Simulation summary

An O atom (bonded to 3 In and 1 Zn; 3.90 Å from the defect) at an O vacancy (charge +2; the missing O was bonded to 3 In; nearest metals In at 2.3 Å, In at 2.5 Å, In at 2.7 Å, Ga at 3.2 Å and Ga at 3.6 Å) in amorphous InGaZnO4 of low density (4.75 g/cm³) was studied in LAK on r²SCAN geometries (remark: such values missed their lab check; a learned potential made the glass), where its quadrupole coupling C_Q of ¹⁷O equals 2.45 MHz. Within LAK on r²SCAN geometries, an O atom (bonded to 1 In, 2 Ga and 1 Zn; to 1 In and 2 Ga without the defect; 3.40 Å from the defect) at an O vacancy holding one H (charge -1; as H on metal; the missing O was bonded to 1 In, 1 Ga and 2 Zn; nearest metals Zn at 2.1 Å, In at 2.3 Å, Zn at 2.3 Å, Ga at 2.5 Å and Ga at 3.4 Å) in In-Ga-Zn oxide (amorphous, 1:1:2 metal atomic ratio) (remark: such values missed their lab check; a learned potential made the glass; metals trap two of the electrons, and in HSE06 such forms are almost never as stable as charge +1; includes a lasting rearrangement of the glass) is found to have a quadrupole coupling C_Q of ¹⁷O of 1.77 MHz. Within HSE06 on r²SCAN geometries, an O atom (bonded to 3 In; 3.09 Å from the defect) at an O vacancy holding two H (charge +2; as one H on metal and a hydroxyl; the missing O was bonded to 2 In and 2 Zn; nearest metals In at 2.2 Å, In at 2.6 Å, Zn at 2.7 Å, Zn at 3.0 Å and In at 3.8 Å) in In-Ga-Zn oxide (amorphous, 2:1:2 metal atomic ratio) (remark: such values missed their lab check; a learned potential made the glass; the structure isn't a minimum in HSE06; the sign means little, as η is near 1) is found to have a quadrupole coupling C_Q of ¹⁷O of 4.48 MHz. Within r2SCAN meta-GGA, an O atom (neighbours In at 2.07 Å (which has 6 O), In at 2.10 Å (6 O), In at 2.10 Å (5 O); 2.62 Å from the defect) at interstitial H (charge -1; as H on metal; nearest metals In at 1.8 Å, In at 2.1 Å, In at 3.1 Å, In at 3.5 Å and In at 3.7 Å) in a-In-Ga-O (cation ratio In:Ga = 3:1) (remark: such values missed their lab check; a learned potential made the glass; usually not the lowest form at this charge) is found to have a quadrupole coupling C_Q of ¹⁷O of 5.77 MHz and a field-gradient asymmetry η of 0.23. An O atom (bonded to 1 In, 1 Ga and 2 Zn; 3.88 Å from the defect) at interstitial H (charge +1; as a hydroxyl; nearest metals Zn at 2.2 Å, Ga at 2.4 Å, Zn at 2.4 Å, In at 2.6 Å and In at 2.8 Å) in In-Ga-Zn oxide (amorphous, 2:1:1 metal atomic ratio) was studied in LAK on r²SCAN geometries (remark: such values missed their lab check; a learned potential made the glass; the sign means little, as η is near 1), where its quadrupole coupling C_Q of ¹⁷O equals -2.37 MHz. An O atom (of a hydroxyl; neighbours Zn at 2.05 Å (which has 4 O), In at 2.21 Å (6 O), Zn at 2.25 Å (5 O); H at 0.989 Å; 0.99 Å from the defect) at interstitial H (charge -1; as a hydroxyl; nearest metals Zn at 2.0 Å, Zn at 2.2 Å, Zn at 2.6 Å, In at 2.6 Å and Zn at 2.7 Å) in a-In-Zn-O (cation ratio In:Zn = 1:3) was studied in r2SCAN meta-GGA (remark: such values missed their lab check; a learned potential made the glass; it may ionize in a larger cell; metals trap two of the electrons, and in HSE06 such forms are almost never as stable as charge +1), where its quadrupole coupling C_Q of ¹⁷O equals -4.65 MHz and its field-gradient asymmetry η equals 0.31. An O atom (bonded to 1 Ga and 2 Zn at 1.81 to 1.94 Å) in amorphous Ga-Zn oxide (Ga:Zn = 2:1) (defect-free, quenched sample 1) was studied in r²SCAN with semicore states (remark: such values missed their lab check; a learned potential made the glass), where its quadrupole coupling C_Q of ¹⁷O equals 5.13 MHz. An O atom (bonded to 1 In and 2 Ga; 3.78 Å from the defect) at an O vacancy holding two H (charge 0; as two H on metals; the missing O was bonded to 3 In; nearest metals In at 2.0 Å, In at 2.2 Å, In at 2.3 Å, Ga at 3.0 Å and Zn at 3.1 Å) in In-Ga-Zn oxide (amorphous, 4:2:3 metal atomic ratio) was studied in HSE06 on r²SCAN geometries (remark: such values missed their lab check; a learned potential made the glass), where its quadrupole coupling C_Q of ¹⁷O equals 5.34 MHz. Within LAK on r²SCAN geometries, an O atom (bonded to 1 In, 1 Ga and 1 Zn at 1.89 to 2.05 Å) in In-Ga-Zn oxide (amorphous, 2:2:1 metal atomic ratio) (defect-free, quenched sample 5) (remark: such values missed their lab check; a learned potential made the glass) is found to have a quadrupole coupling C_Q of ¹⁷O of 4.29 MHz. Within LAK on r²SCAN geometries, an O atom (bonded to 2 In and 2 Zn at 2.05 to 2.16 Å) in amorphous In-Ga-Zn oxide (In:Ga:Zn = 3:1:2) (defect-free, quenched sample 7) (remark: such values missed their lab check; a learned potential made the glass) is found to have a quadrupole coupling C_Q of ¹⁷O of -2.85 MHz.